Computed values

DFT (r2SCAN) predicts that B2 CuPd (Pm-3m) (remark: doubtful) has a N(E) within ~0.4 eV of E_F of 0.588 states/eV per atom.

DFT (LDA) predicts that a substitutional boron impurity at the nitrogen site (site 1 of 2) in Ti5C2N3 (C2/m, no. 12) (with 11.1% boron) has a N(E) within ~0.4 eV of E_F of 0.314 states/eV per atom.

revTPSS predicts that a substitutional cadmium impurity at the bismuth site in C15 RbBi2 (with 6.25% cadmium) (remark: doubtful) has a N(E) within ~0.4 eV of E_F of 0.406 states/eV per atom.

PBE+D3(BJ) predicts that a neutral S-on-V antisite in WVS2Se2 (P3m1) (24-atom cell) has a N(E) within ~0.4 eV of E_F of 0.278 states/eV per atom, a total magnetic moment per cell of 0.000 Bohr magnetons and a largest single-site spin moment (m_max) of 0.001 Bohr magnetons.

DFT (PBEsol) predicts that a substitutional chlorine impurity at the carbon site (next to 5 Ta) in Ta3NbC4 (P-6m2, no. 187) (site fraction 1/16) has a N(E) within ~0.4 eV of E_F of 0.384 states/eV per atom.

DFT (PBEsol) gives Ge substituting for P (site 1 of 6) in TaNbP2 (Cm) (8.33% Ge) a N(E) within ~0.4 eV of E_F of 0.268 states/eV per atom.

DFT (PBEsol) gives Co2PtNiSi4 (Pm, no. 6) a N(E) within ~0.4 eV of E_F of 0.294 states/eV per atom.

DFT (PBEsol) predicts that filled skutterudite LaFe4Sb12 (remark: doubtful) has a N(E) within ~0.4 eV of E_F of 0.357 states/eV per atom and a degree of spin polarisation around E_F of -33.09 %.

DFT (LDA) gives InMnH3 (R3m, no. 160) a N(E) within ~0.4 eV of E_F of 0.384 states/eV per atom, a degree of spin polarisation around E_F of -26.17 % and a largest single-site spin moment (m_max) of 1.012 Bohr magnetons.

DFT (PBEsol) gives Ti3NbAl2C2 (P3m1, no. 156) a N(E) within ~0.4 eV of E_F of 0.377 states/eV per atom.

DFT (PBE) predicts that Pb substituting for Sb in MnPtSb (F-43m) (1 in 8) has a N(E) within ~0.4 eV of E_F of 0.342 states/eV per atom, a degree of spin polarisation around E_F of 47.28 %, a total magnetic moment per cell of 31.68 Bohr magnetons and a largest single-site spin moment (m_max) of 3.885 Bohr magnetons.

DFT (PBE) gives a neutral hydrogen interstitial defect in AlB2-type hafnium diboride (biaxial ε_∥ = +1.6% on (0001), 24 atoms/cell) a N(E) within ~0.4 eV of E_F of 0.130 states/eV per atom.

DFT (PBEsol) predicts that a substitutional manganese impurity at the titanium site in titanium mononitride (TiN) (site fraction 1/16) has a N(E) within ~0.4 eV of E_F of 0.451 states/eV per atom, a degree of spin polarisation around E_F of 10.70 %, a total magnetic moment per cell of 3.701 Bohr magnetons and a largest single-site spin moment (m_max) of 2.990 Bohr magnetons.

DFT (PBE) gives a neutral Pd-on-Co antisite in delafossite PdCoO2 (R-3m) (28-atom cell) (remark: doubtful: the average over energy may be far from the value at the Fermi level itself, and can even change the other way) a N(E) within ~0.4 eV of E_F of 0.358 states/eV per atom.

RPBE predicts that NaLiSc2Te4 (P4/mmm) has a N(E) within ~0.4 eV of E_F of 0.223 states/eV per atom.

DFT (PBE) gives a neutral O interstitial in A15 Mo3Os (Pm-3n) (32-atom cell) a N(E) within ~0.4 eV of E_F of 0.899 states/eV per atom.

DFT (PBE) gives Li2FeTe2 (P-4m2, no. 115) (remark: not the ground state; doubtful) a N(E) within ~0.4 eV of E_F of 0.682 states/eV per atom and a degree of spin polarisation around E_F of -83.61 %.

DFT (PBE) predicts that WAl5 (P6322, no. 182) has a N(E) within ~0.4 eV of E_F of 0.188 states/eV per atom.

DFT (PBEsol) predicts that the neutral nitrogen self-interstitial in B1 hafnium mononitride (supercell of 32 atoms) has a N(E) within ~0.4 eV of E_F of 0.280 states/eV per atom.

DFT (PBEsol) predicts that MgCu4Sn (F-43m, no. 216) has a N(E) within ~0.4 eV of E_F of 0.194 states/eV per atom.

DFT (LDA) gives elemental silver (Ag) a N(E) within ~0.4 eV of E_F of 0.290 states/eV per atom, an orientationally averaged unscreened plasma frequency of 9.482 eV and a direction-averaged ρλ of 8.147 10⁻¹⁶ Ω m². In the lab, Ag (Fm-3m) shows a plasma energy of 9.1 eV (Drude, interband term separate).

DFT (PBE) gives TaV2C3 (Immm, no. 71) a N(E) within ~0.4 eV of E_F of 0.544 states/eV per atom, an orientationally averaged unscreened plasma frequency of 5.647 eV, a direction-averaged ρλ of 7.573 10⁻¹⁶ Ω m² and an E_mix (ref. TaC and VC, both Fm-3m) of 38.83 meV per atom.

DFT (PBE) predicts that LiHg3 (P63/mmc, no. 194) (biaxially strained by +1.2% in the (0001) plane) has a N(E) within ~0.4 eV of E_F of 0.283 states/eV per atom.

r²SCAN+rVV10 gives a neutral niobium-site vacancy (site 7 of 8) in Nb4CP3 (P3m1, no. 156) (supercell of 48 atoms) a N(E) within ~0.4 eV of E_F of 0.414 states/eV per atom.

DFT (PBE) gives HgIn (R-3m) (remark: doubtful: the k-mesh, or the interpolation on it, may be too coarse) a N(E) within ~0.4 eV of E_F of 0.383 states/eV per atom.

DFT (r2SCAN) predicts that LiRhAl2 (I4/mmm, no. 139) (biaxially strained by +2% in the (001) plane) has a N(E) within ~0.4 eV of E_F of 0.358 states/eV per atom.

PBE+D3(BJ) gives a substitutional antimony impurity at the molybdenum site in NbMoS4 (P-6m2, no. 187) (site fraction 1/4) (remark: doubtful) a N(E) within ~0.4 eV of E_F of 0.486 states/eV per atom.

DFT (r2SCAN) gives WHfS4 (P-6m2) (remark: doubtful) a N(E) within ~0.4 eV of E_F of 0.128 states/eV per atom.

DFT (PBEsol) gives a substitutional silicon impurity at the aluminum site in cobalt monoaluminide (CoAl) (P213, no. 198) (with 25% silicon) a N(E) within ~0.4 eV of E_F of 0.854 states/eV per atom.

DFT (r2SCAN) predicts that a substitutional gallium impurity at the iron site in B2 CoFe (site fraction 1/16) has a N(E) within ~0.4 eV of E_F of 0.327 states/eV per atom, a degree of spin polarisation around E_F of -18.21 %, a total magnetic moment per cell of 72.5 Bohr magnetons and a largest single-site spin moment (m_max) of 3.060 Bohr magnetons.

RPBE predicts that Co2Ag (P-3m1, no. 164) has a N(E) within ~0.4 eV of E_F of 0.889 states/eV per atom, a degree of spin polarisation around E_F of -65.23 % and a largest single-site spin moment (m_max) of 1.821 Bohr magnetons.

DFT (PBEsol) predicts that Se substituting for Te (next to 3 Pt) in PtPdTe4 (P-3m1) (1 in 16) has a N(E) within ~0.4 eV of E_F of 0.435 states/eV per atom.